DFT results

CaReO4 (P21/c) by r2SCAN -> magnetic moment 0.0 μB/atom
GaAlSb2 (P-4m2) by r2SCAN+rVV10 -> magnetic moment 0.0 μB/atom
Re2B3 (P-3m1) by PBEsol -> magnetic moment 0.0 μB/atom
A15 Ta3Au by r2SCAN (remark: the magnetic order is undecided) -> magnetic moment 0.1 μB/atom